formula, space group, case, functional, result, observed
CrF₄₈Hf₈Zn₇, "C2/m, no. 12", -, PBE0, calculated density 4.51 g/cc; decomposition energy ΔE_d (compound minus competing phases) 1 meV atom⁻¹, -
cubic niobium-tin, -, -, r2SCAN, calculated density 8.84 g/cc; decomposition energy ΔE_d (compound minus competing phases) -69 meV atom⁻¹; E_coh 5.83 eV atom⁻¹; total DOS at the Fermi energy 1.38 per eV per atom, "density = 8.92 g/cm³ (Cr3Si type, from X-ray cell, X-ray density)"
τ-boride Al₃B₆Co₂₀, -, -, r2SCAN, calculated density 7.83 g/cc; decomposition energy ΔE_d (compound minus competing phases) 36 meV atom⁻¹; E_coh 5.11 eV atom⁻¹; total DOS at the Fermi energy 0.86 per eV per atom, -
NiO₂Rb₂, "I4/mmm, no. 139", -, r2SCAN+U+rVV10, calculated density 3.95 g/cc; decomposition energy ΔE_d (compound minus competing phases) -35 meV atom⁻¹, -
BaRh2B2, I4/mmm, -, r2SCAN, calculated density 6.93 g/cc; decomposition energy ΔE_d (compound minus competing phases) -44 meV atom⁻¹; E_coh 5.64 eV atom⁻¹; total DOS at the Fermi energy 0.22 per eV per atom, -
Al₃CrO₈Zn₂, "R-3m, no. 166", -, r2SCAN, calculated density 4.82 g/cc; decomposition energy ΔE_d (compound minus competing phases) 4 meV atom⁻¹; E_coh 5.58 eV atom⁻¹, -
MnO₄Tb, "I4₁/amd, no. 141", -, r2SCAN+U, calculated density 5.83 g/cc; decomposition energy ΔE_d (compound minus competing phases) 118 meV atom⁻¹, -
wolframite-type MgMoO4, P2/c, -, r2SCAN, calculated density 4.69 g/cc; E_coh 5.60 eV atom⁻¹, -
Mn4Fe3Ga2, P-1, -, r2SCAN, calculated density 7.27 g/cc; decomposition energy ΔE_d (compound minus competing phases) 83 meV atom⁻¹; E_coh 3.68 eV atom⁻¹; total DOS at the Fermi energy 0.51 per eV per atom, -
Hf₃Sc, "P6₃/mmc, no. 194", spin polarisation off, r2SCAN, calculated density 10.69 g/cc; E_coh 5.82 eV atom⁻¹; total DOS at the Fermi energy 0.622 per eV per atom, -
GeLu₂Rh₃, "R-3m, no. 166", -, r2SCAN, calculated density 11.88 g/cc; decomposition energy ΔE_d (compound minus competing phases) -2 meV atom⁻¹; E_coh 5.76 eV atom⁻¹; total DOS at the Fermi energy 0.56 per eV per atom, -
BaHgO₂, "R-3m, no. 166", -, r2SCAN, calculated density 6.44 g/cc; decomposition energy ΔE_d (compound minus competing phases) -173 meV atom⁻¹; E_coh 3.81 eV atom⁻¹, -
CsCl-type cesium auride, -, -, r2SCAN, calculated density 7.02 g/cc; decomposition energy ΔE_d (compound minus competing phases) -26 meV atom⁻¹; E_coh 2.41 eV atom⁻¹, density = 7.065 g/cm³ (CsCl type)
In₂Mg₂Te₅, "C2, no. 5", -, r2SCAN+rVV10, calculated density 4.84 g/cc; decomposition energy ΔE_d (compound minus competing phases) 21 meV atom⁻¹; E_coh 3.06 eV atom⁻¹, -
YWN2, P63/mmc, -, r2SCAN, calculated density 10.74 g/cc; E_coh 6.35 eV atom⁻¹; total DOS at the Fermi energy 0.38 per eV per atom, -
O₄PbZr, "P2/c, no. 13", -, r2SCAN, calculated density 7.64 g/cc; decomposition energy ΔE_d (compound minus competing phases) 35 meV atom⁻¹; E_coh 5.63 eV atom⁻¹, -
C₂₈OY₁₆, "P1, no. 1", spin polarisation off, r2SCAN, calculated density 4.59 g/cc; E_coh 6.79 eV atom⁻¹; total DOS at the Fermi energy 0.134 per eV per atom, -
MgIn2SnAs4, I-42m, -, r2SCAN+rVV10, calculated density 5.03 g/cc; decomposition energy ΔE_d (compound minus competing phases) 0 meV atom⁻¹; E_coh 3.23 eV atom⁻¹, -
Li₃PaSe₄, "P2/c, no. 13", -, r2SCAN, calculated density 5.30 g/cc; decomposition energy ΔE_d (compound minus competing phases) -46 meV atom⁻¹; E_coh 4.17 eV atom⁻¹, -
alpha-lithium oxide, -, -, r2SCAN+rVV10, calculated density 2.09 g/cc; decomposition energy ΔE_d (compound minus competing phases) -735 meV atom⁻¹; E_coh 4.04 eV atom⁻¹, "density = 2.013 g/cm³ (given as specific gravity), cohesive energy = 275.99 kcal/mol (single crystal, 0 K)"
Sr2ZnTeO6, P21/c, -, r2SCAN, calculated density 6.13 g/cc; decomposition energy ΔE_d (compound minus competing phases) 6 meV atom⁻¹; E_coh 4.67 eV atom⁻¹, -
hexagonal tantalum diboride, -, -, r2SCAN, calculated density 12.30 g/cc; E_coh 7.42 eV atom⁻¹; total DOS at the Fermi energy 0.32 per eV per atom, "density = 12.58 g/cm³, cohesive energy = 502.9 kcal/mol (derived from formation enthalpy at 298 K)"
Ca₂H₅Ni₂, "P4/mmm, no. 123", -, r2SCAN, calculated density 3.93 g/cc; decomposition energy ΔE_d (compound minus competing phases) 29 meV atom⁻¹; E_coh 3.28 eV atom⁻¹; total DOS at the Fermi energy 0.22 per eV per atom, -
Br₄Rb₆S, "R-3c, no. 167", -, r2SCAN+rVV10, calculated density 3.33 g/cc; decomposition energy ΔE_d (compound minus competing phases) 67 meV atom⁻¹; E_coh 2.98 eV atom⁻¹, -